Simulation summary

According to GGA-PBEsol, Hf2SnO6 (space group P-3m1, No. 164) (P = 10 GPa) has a calculated direct gap E_g,dir of 3.213 eV.